Simulation summary

With RPBE//rev-vdW-DF2, we obtain for the reaction ScCp2Cl* → ScCp2* + Cl* on Al/Sc-terminated Al3Sc(111) precovered with 6.9 Cl per nm² (cell cross-section 2.03 nm^2) (remark: an adsorbed state may be short-lived; the barrier may be too high, as the path starts above the reactants' lowest state) a forward activation barrier from the adsorbed reactant of 1.95 eV.
Calculations on one impact of a neutral 25 eV Cl atom on F-modified Si(100) (13.5 F nm⁻² added to the bare p(2×2) buckled-dimer reconstruction) (normal incidence at 0 K, aimed 0.1 Å off the highest Si, the path missing an F 0.8 Å above the top by 1.30 Å and a second F 0.6 Å above the top by 1.50 Å) with r2SCAN molecular dynamics (remark: not checked against measurements; one trajectory, not a mean) yield a relaxed depth of the Cl that stays below the host's highest atom, negative above it of -1.4 angstrom, a number of ruptured slab bonds left unhealed between the remaining atoms after relaxation of 5 and a number of bonds formed in the slab between the remaining atoms after relaxation of 5.
Calculations on a Ru atom occupying an Al lattice site (Ru$_\text{Al}$) in sapphire (alumina) (charge 0, spin 1/2, about C3 symmetry, nucleus: Ru with 6 O at 2.00 to 2.03 Å, part of the defect and with the most spin) with r2SCAN on HSE06 geometries yield a local spin population from Voronoi analysis of 0.811 electrons.
Calculations on an adsorbed Sn3 cluster on the basal plane of monolayer 1T-PtSe$_2$ (non-reacted adsorption configuration) with PBEsol (remark: the same calculation in r2SCAN+rVV10 missed its lab check) yield a heaped or upright form energy, taken relative to the flat-lying form of 0.17 eV.
With r2SCAN, we obtain for Ca on Ga's site with added H near the interface of Al2O3 on GaN(0001) (distance from interface 1 3.3 Å, within GaN, (0001) Ga-face in contact with Al$_2$O$_3$) (remark: one site in one model; not checked against measurements) a binding energy E$_b$ referenced to an isolated H atom, positive for a bound state, with the defect charge unchanged at +1 of 3.52 eV.
With DD-PBE0 on HSE06 geometries, we obtain for a complex of a B atom occupying an Al lattice site and a Hf atom occupying an Al lattice site (B$_\text{Al}$–Hf$_\text{Al}$) in aluminum nitride (charge 0, spin 1/2, about C1 symmetry, nucleus: Hf with 5 N at 2.06 to 2.82 Å, part of the defect and with the most spin) a local spin population from Voronoi analysis of 0.398 electrons.
Calculations on CH$_3$ adsorbed on Ni-terminated δ-Ni$_2$Si(100) (axes b < a < c) precovered with 13.4 Si per nm² (cell cross-section 1.05 nm^2) with RPBE//rev-vdW-DF2 (remark: the same calculation in rev-vdW-DF2 missed its lab check on clean surfaces; the surface itself rearranges) yield an adsorption energy E$_{ads}$ (negative = bound) of -2.62 eV and an adsorption energy relative to that on the clean surface (positive = destabilized) of -0.99 eV.
Calculations on gaseous SiCl(OSiH3) (name: chloro(siloxo)silicon) with binary-encounter-Bethe (BEB) theory on G0W0 levels//ωB97X-D3(BJ) (remark: not checked against measurements) yield a total ionisation cross section σ$_{ion}$ for 12 eV electrons of 0.346 Å², a total ionisation cross section σ$_{ion}$ for 15 eV electrons of 1.87 Å², a total ionisation cross section σ$_{ion}$ for 20 eV electrons of 4.89 Å², a total ionisation cross section σ$_{ion}$ for 30 eV electrons of 8.93 Å², a total ionisation cross section σ$_{ion}$ for 50 eV electrons of 11.9 Å² and a total ionisation cross section σ$_{ion}$ for 70 eV electrons of 12.3 Å².
With PBEsol on HSE06 geometries, we obtain for a complex of a Sr atom occupying a La lattice site and a vacancy on the O sublattice (Sr$_\text{La}$–V$_\text{O}$) in hexagonal lanthanum oxide in #164 (charge 0, spin 1/2, on the O site with 6 La at a mean 2.73 Å, about Cs symmetry, nucleus: La with 7 O at 2.36 to 2.72 Å, 6.18 Å from the atom with the most spin) a local spin population from Voronoi analysis of 0.001 electrons.
Calculations on Fe on Ga's site next to P on N's site in wurtzite GaN in P63mc (charge +1, spin 2, about C3v symmetry, nucleus: Ga with 4 N at 1.94 to 1.99 Å, 4.76 Å from the atom with the most spin) with HSE06 (remark: may be spin-contaminated) yield a ⁶⁹Ga quadrupole coupling constant of 11.5 MHz, an EFG asymmetry parameter η of 0.00, a local spin population from Voronoi analysis of 0.002 electrons and a net p-electron spin within the atom's projector augmented-wave sphere of 0.002 electrons.
With PBE0-D3(BJ) on r2SCAN+rVV10 geometries, we obtain for the reaction Si-H + NH3 → Si-NH2 + H2 of one molecule with one Si-H bond in silicon-rich hydrogenated amorphous silicon nitride (SiN:H) with 13% H (modelled as Si52N56H16) (at one 1.49 Å bond picked for a low transition state, with the attacked Si bonded to 2 H and 2 N, and the leaving H to 1 Si) (remark: the glass is a bond-switching model) a computed supercell bandgap at the Γ point prior to insertion of the molecule of 3.99 eV, a computed HOMO–LUMO gap of the reactant-complex cell at Γ of 3.96 eV, a computed gamma-point energy gap of the simulation cell at the TS geometry of 4.02 eV and a computed product-state energy gap of the cell at the Gamma point of 3.98 eV.
Calculations on copper dialuminide in #140 (C16 structure, (011)[11$\bar{1}$] shear, all other stress components relaxed) with PBEsol (remark: the same calculation in r2SCAN missed its lab check) yield a theoretical strength in shear τ$_{th}$ (first local maximum of the Cauchy stress) of 8.47 GPa.
Calculations on a shorted capacitor of wurtzite Al0.67Sc0.33N (0001) between Ti-ended TiN(111) electrodes (8 cation planes thick, ordered alloy with zigzag chains of the rarer cation, rock-salt TiN strained to fit the film, abrupt single-domain model, with Ru in place of the metal of the electrode's first plane at its top interface, polarized away from the top interface, planes counted from the interface that the polarization points away from) with r2SCAN+rVV10 (remark: not checked against measurements; the electrode is strained by up to 5.6%; an electrode reconstructed) yield a local cation–anion polar displacement normal to the interface at cation plane 7 of 0.50 angstrom and a local cation–anion polar displacement normal to the interface at cation plane 8 of 0.53 angstrom.
With r2SCAN on PBEsol geometries, we obtain for a random distribution of nickel vacancies in trinickel aluminide in #221 (2.9 per 100 lattice sites, i.e. 4% of the Ni sublattice, ferromagnetic initialization) (remark: any ferromagnetism of this host is weak, and may not be real; this functional tends to overestimate metals' moments) a DOS at E$_F$ of 0.58 states/(eV atom).
Calculations on the band of the N-H stretch of weakly hydrogen-bonded NH bonded to two Si (one mode per cell) at the reacting site after the step N-H* + SiCl4 → N-SiCl3* + HCl on β-phase Si$_3$N$_4$ (0001) surface with areal densities of 6.0 NH$_2$/nm² and 6.0 NH/nm² (supercell cross-section 1.5 nm²) with PBEsol (remark: not checked against measurements; the product may have lower forms) yield an I$_{IR}$ per cell (E ⊥ surface) of 18 km/mol.
With r2SCAN, we obtain for F on O's site next to Ga on Mg's site in MgO in Fm-3m (charge 0, atom: Ga with 5 O at 2.10 to 2.29 Å and 1 F at 2.55 Å, part of the defect) a ground-state partial charge on gallium from Bader analysis of 0.73 e.
Calculations on N$_2$H$_4$* decomposition to NH$_2$NH* + H* over Rh(111) in the presence of coadsorbed ethylcyclopentadienyl (EtCp) at 1.9 nm⁻² (cell cross-section 1.57 nm^2) with harmonic transition-state theory on rev-vdW-DF2 (remark: this method missed its lab check on clean surfaces' barriers; any barrier to entering the layer is left out) yield a log10 of the probability of reaction per impinging gas molecule at 300 °C, provided the layer does not block it of -0.5.
With a mean-field microkinetic model on r2SCAN+rVV10//rev-vdW-DF2 (worse than guessing on published processes), we obtain for thermal ALD of MoSi2 on Mo/Si-terminated tetragonal MoSi2(110) from MoO2Cl2, then SiH3N(CH3)2 (doses: 10 Pa for 2 s then 100 Pa for 10 s, with 5 s purges) (remark: this model missed its lab check; some by-products' volatility is assumed; no growth of MoSi2, with solid SiO2 favoured; that may be false, as this functional puts deposition too far uphill) a net growth per cycle of molybdenum at a deposition temperature of 100 °C of 0.00 atoms/nm², a net growth per cycle of silicon at a deposition temperature of 100 °C of 0.00 atoms/nm², a net growth per cycle of molybdenum at a deposition temperature of 400 °C of 0.00 atoms/nm² and a net growth per cycle of silicon at a deposition temperature of 400 °C of 0.00 atoms/nm².
With ωB97M-V//ωB97X-D3(BJ), we obtain for an intermediate of the gas-phase ligand exchange AlH(CH3CH(CH3)O)(CH3) + BH3 → AlH2(CH3CH(CH3)O) + BH2CH3 (singlet state, old and new bonds both present) (remark: not checked against measurements) an enthalpy at 298 K with respect to the infinitely separated reactants of -118.9 kJ/mol.
Calculations on an O vacancy with added 2 F near the interface of La-doped HfO2/SiO2 on Si(001) (first SiO$_2$/HfO$_2$ interface (no. 2), 0.2 Å into the amorphous HfO$_2$) with HISS (remark: one site in one model; shallow levels aren't counted) yield a stable defect charge state q from VBM to CBM of Si of 0.00 e.
With transition-state theory with Eckart tunneling on ωB97M-V//ωB97X-D3(BJ), we obtain for the homogeneous gas-phase protolytic reaction between MoO(CH$_3$O)$_2$Cl$_2$ and CH$_3$OH producing MoO(CH$_3$O)$_3$Cl and HCl (remark: this method missed its lab check on rates) a log10(k$_∞$/k$_{coll}$) at 100 °C of -5.1, a log10(k$_∞$/k$_{coll}$) at 200 °C of -5.1, a log10(k$_∞$/k$_{coll}$) at 300 °C of -5.1 and a log10(k$_∞$/k$_{coll}$) at 400 °C of -5.1.
Calculations on the gas-phase ion-pair formation e⁻ + Cu(OH)(iPr-amd) → Cu(OH)⁻ + iPr-amd⁺ (rearranged) + e⁻ (iPr-amd: N,N'-diisopropylacetamidinato) with PBE0-D3(BJ)//ωB97X-D3(BJ) (remark: not checked against measurements) yield a thermodynamic energy threshold E$_{thr}$ at 0 K of 7.46 eV.
With r2SCAN, we obtain for Ag$_\text{i}$ diffusion in gallium phosphide (path: the lowest for long-range travel, charge +1) (remark: a rival form or path lies close; not checked against measurements) a ΔP$_{min}$, lowest principal value of the transition-state elastic dipole tensor less the orientational average of the ground-state one (P > 0 for expansion) of -1.7 eV, an intermediate principal value of the saddle-point elastic dipole tensor relative to the orientation-averaged ground state (positive = expansive) of 3.4 eV and a largest principal value of the saddle-point elastic dipole tensor relative to the orientationally averaged ground-state dipole tensor (positive for lattice expansion) of 3.4 eV.
Calculations on a Ga atom (bonded to 4 O; 3.63 Å from the defect) at an O vacancy holding two H (charge 0; as two H on metals; the missing O was bonded to 1 In, 1 Ga and 2 Zn; nearest metals Zn at 1.9 Å, Zn at 2.0 Å, In at 2.2 Å, Ga at 2.3 Å and Ga at 3.6 Å) in amorphous In-Ga-Zn oxide (In:Ga:Zn = 1:4:1) with LAK on r2SCAN geometries (remark: such values missed their lab check; a learned potential made the glass; includes a lasting rearrangement of the glass) yield a ⁷¹Ga QCC (C_Q) of 24.5 MHz.